Simulation summary

Formula & Space group & System & Theory & Remark & Residual resistivity of one spin channel alone (spin parallel to the starting moments) [μΩ cm] & Residual resistivity of one spin channel alone (spin antiparallel to the starting moments) [μΩ cm] \\
\hline
tetragonal Ru$_2$Al$_3$ & I4/mmm, #139 & atomic site-swapping disorder, LRO parameter S = 0.90 (S = 1 ordered, S = 0 random), ferromagnetic starting moments, static lattice, direction-averaged & LDA + Kubo-Greenwood on PBEsol geometries & not checked against measurements; relaxed without spin & 400 & 410 \\
hexagonal Zr$_4$Al$_3$ & P6/mmm, #191 & random distribution of zirconium vacancies, 11% Zr-site defects, equivalent to 6.2 in every 100 lattice sites, spins initialized ferromagnetically, lattice vibrations neglected, direction-averaged & PBEsol + Kubo-Greenwood & many defects may have changed form on relaxing; relaxed without spin & 240 & 240 \\